Computed values

formula & system & theory & remark & quadrupole coupling C_Q of ¹¹⁵In [MHz] \\
\hline
a-InGaZnO$_4$ (low density, 5.53 g/cc) & In atom (bonded to 5 O at 2.03 to 2.15 Å), quenched sample no. 5, free of defects & LAK on r2SCAN geometries & such values missed their lab check, which had only other elements; a learned potential made the glass & 319 \\